{"formula": "reaction Co(EtCp)2* → Co(EtCp)* + (EtCp)* on Si-terminated CoSi2(111) precovered with 8.1 H per nm²", "case": "simulation cell of 1.49 nm² in the surface plane", "xc": "RPBE//rev-vdW-DF2", "remark": "the layer has a lower arrangement that the search missed; any barrier to entering the layer is left out; the saddle is mainly another motion than the bond's breaking", "ETS − E(gas-phase reactant) [eV]": 1.64}
{"formula": "molybdenum", "sg": "Im3̄m, no. 229", "case": "freestanding [100]-oriented nanowire, 1.95 nm in diameter,, 60-atom repeat unit", "xc": "r2SCAN", "remark": "this method missed its lab check on elements' work functions", "Φ [eV]": 4.14}
{"formula": "monoclinic hafnia", "sg": "P2₁/c, no. 14", "case": "N–Sn complex (Nᵢ–Sn_Hf), charge +2, spin 1/2, about C1 symmetry, nucleus: Hf with 7 O at 2.02 to 2.26 Å and 1 N at 2.94 Å, 2.94 Å from the atom with the most spin", "xc": "PBEsol on HSE06 geometries", "remark": "the isotropic part lacks core polarization", "Hf-177 isotropic HFCC [MHz]": 28.8, "dipolar ¹⁷⁷Hf hyperfine coupling constant T (A∥ = a_iso + 2T) [MHz]": 1.80}
{"formula": "bare monoclinic ZrO2(-111)", "case": "ordered monolayer of the alcohol C10H5F17O (R-OH → RO* + H*, R = 1H,1H,2H,2H-perfluorodecyl, H* on a surface anion), 2.25 molecules per nm², 1 per cell", "xc": "r²SCAN+rVV10 on rev-vdW-DF2 geometries", "remark": "not checked against measurements", "SAM formation energy per molecule vs the unfunctionalized surface and gas-phase precursor (negative if exothermic) [eV]": -2.50}